Simulation summary

Calculations on Sb2STe2 (P2/m) with r2SCAN+rVV10 yield a median photon energy hν for optical transitions of 1.837 eV.